| Compound | Symmetry | System | Method | Remark | Result |
|---|---|---|---|---|---|
| α-cristobalite SiO2(101) with 4.9 single silanols per nm² | - | C atom (in C8H21HfN2O2; bonded to 3 H and C; one of 2 alike) of the adsorbed product of the step O-Hf(NEtMe)3* + glycol → O-Hf(NEtMe)2(OCH2CH2OH)* + HNEtMe (earlier: Hf(NEtMe)4 binds at O-H and loses NEtMe as HNEtMe), coverage 0.61 per nm² | r²SCAN ΔSCF on r²SCAN+rVV10 geometries | its lab check passed, but had no case like this; the product may have lower forms | C 1s BE (vs. E_vac of the adsorbate-free surface, one-point calibration to experiment) 289.90 eV |
| monoclinic hafnia | P2_1/c, no. 14 | C_O defect, charge +3, spin 1/2, on the O site with 3 Hf at a mean 2.08 Å, about C1 symmetry, nucleus: Hf with 6 O at 2.02 to 2.28 Å and 1 C at 2.45 Å, 2.45 Å from the atom with the most spin | r²SCAN on HSE06 geometries | the isotropic part lacks core polarization | isotropic component of the ¹⁷⁷Hf hyperfine tensor 55.2 MHz; ¹⁷⁷Hf anisotropic hyperfine parameter b (A∥ = a + 2b) 6.38 MHz |
| He + Xe system (two neutral atoms in free space) | - | lowest state found, impact parameter b = 0, vs. E_cm | scalar-relativistic LDA | the same calculation in r2SCAN missed its lab check on noble gases' repulsion below 80 eV | distance of closest approach at 1000 eV 0.2923 Å; distance of closest approach at 3000 eV 0.1683 Å |
| reaction MoH2Cp2* + H* → MoH2(Cp)* + CpH* on Mo/N-terminated β-Mo2N(001) | - | - | RPBE//rev-vdW-DF2 | this method puts whole depositions too far uphill | energy of reaction with all species adsorbed separately -0.76 eV |
| amorphous multicomponent oxide with In, Ga and Zn cations in a mole ratio of 3:1:2 | - | H atom (neighbours Zn at 1.70 Å (which has 3 O), Zn at 1.92 Å (3 O), Ga at 2.00 Å (4 O); nearest O at 2.57 and 2.68 Å) at an O vacancy holding two H (charge +2; as one H on metal and a hydroxyl; the missing O was bonded to 1 In, 1 Ga and 2 Zn; nearest metals Zn at 1.7 Å, Ga at 2.0 Å, Zn at 2.1 Å, In at 3.0 Å and Ga at 3.4 Å) | LAK on r²SCAN geometries | such values missed their lab check, which had only other elements; a learned potential made the glass; includes a lasting rearrangement of the glass | ²H QCC (C_Q) 0.044 MHz; η_Q 0.88 |
| alpha-phase Al2O3 with a clean exposed (0001) plane | - | ordered monolayer of the thiol C11H25NS (R-SH → RS* + H*, R = 11-aminoundecyl, H* on a surface anion), molecules packed at 5.11 per nm², 1 to a cell | rev-vdW-DF2 | this kind of calculation missed its lab check | monolayer thickness (top atom of the uncoated surface to top atom of the molecules, excluding H) 15.6 Å |
| SiO2/Si0.5Ge0.5(001) stack with the Si0.5Ge0.5 coherently strained to silicon | - | Si atom (bonded to 4 O at 1.61 to 1.62 Å; 5.9 Å into the amorphous SiO2 from the interface) in a stack | HSE06 | one small model of the interface; the alloy is an ordered stand-in | IAO-derived net atomic charge q(Si) in the ground state 1.85 e |
| β-Si3N4(0001) surface with 6.0 NH2/nm² and 6.0 NH/nm² | - | reaction N-H* + AlMe2(OiPr) → N-AlMe(OiPr)* + CH4 (first ligand exchange), 1.50 nm² supercell | rev-vdW-DF2//r²SCAN+rVV10 | not checked against measurements | precursor-state adsorption energy before reaction (negative = bound) -1.58 eV; reaction energy from separated reactants to separated products -1.39 eV; energy change from the separated reactants to the separated products, at the energetically preferred site found -2.05 eV; pre-desorption reaction energy, from separated reactants to adsorbed products -1.53 eV; product desorption energy 0.14 eV |
| interstitial Co in amorphous HfSiO4 | - | q = +2, cell-to-cell mean | r²SCAN+rVV10 on r²SCAN geometries | not checked against measurements; a learned potential made the glass | diffusion barrier for 10 Å of travel starting at the global-minimum site 1.73 eV |
| bare Ru(0001) | - | reaction [C4H9S]* + HfI4 → I* + [C4H9S]HfI3 at a full inhibitor layer of butanethiol (bound by BuSH → C4H9S* + ½ H2; 5.7 per nm²), 1.57 nm² cell, gas at 10 Pa | transition-state theory on r²SCAN+rVV10 | not checked against measurements; a higher saddle may lie on the way; an inhibitor lifts off the surface, over an unknown barrier; from a constrained structure, not a true saddle; includes a rearrangement of the surface; the separated products may be too high; the top may be a constrained point on the way into the layer; with estimated vibrations | log10(r_net / s⁻¹) per site at 150 °C, competing reactions neglected -25.8; log10(r_net / s⁻¹) per site at 250 °C, competing reactions neglected -21.2; log10(r_net / s⁻¹) per site at 350 °C, competing reactions neglected -18.0 |
| gas-phase dissociative ionization e⁻ + ZrEt4 → ZrEt3 + C2H5⁺ + 2 e⁻ | - | - | B2GP-PLYP-D3(BJ)//ωB97X-D3(BJ) | not checked against measurements | E_th (thermochemical, 0 K) 11.07 eV |
| amorphous multicomponent oxide with In, Ga and Zn cations in a mole ratio of 2:1:3 | - | O atom (bonded to 2 In and 2 Zn; 2.81 Å from the defect) at interstitial H (charge -1; as a hydroxyl; nearest metals In at 2.5 Å, Zn at 2.7 Å, In at 2.8 Å, In at 2.8 Å and In at 3.1 Å) | HSE06 on r²SCAN geometries | such values missed their lab check; a learned potential made the glass; it may ionize in a larger cell; metals trap two of the electrons, and in HSE06 such forms are almost never as stable as charge +1; includes a lasting rearrangement of the glass | ¹⁷O QCC (C_Q) 1.15 MHz |